Calculated properties

CuBSeS (P-4) was studied in r2SCAN, where its conduction-band effective mass equals 0.48 m0.

Within vdW-DF3-opt2, TlHgSbBr6 (P312) is found to have a calculated min. direct gap of 1.934 eV.